Calculated properties

When CdTi2Si2N5 (space group R-3m) is calculated with r²SCAN+rVV10, the calculated band-gap energy is 0.00 eV. We ran r²SCAN+rVV10 on Tl3InCl4 (space group Pmmn) and found that its calculated band-gap energy is 2.17 eV. We ran DD-r²SCANH with spin-orbit coupling on KBr3 (space group Pbcn) and found that its calculated band-gap energy is 4.13 eV. We ran r2SCAN meta-GGA on Y2CuSi3 (space group P6/mmm) and found that its calculated band-gap energy is 0.00 eV.